| compound | symmetry | method | r2SCAN+rVV10 Schottky barrier (E_CBM − EF) against Al(111) using HSE06 band edges [eV] | p-type Schottky barrier height with Al(111) (r2SCAN+rVV10, HSE06 band edges) [eV] |
|---|---|---|---|---|
| Hf3SiO8 | P-43m | r2SCAN+rVV10 with HSE06's edges | 2.00 | 4.06 |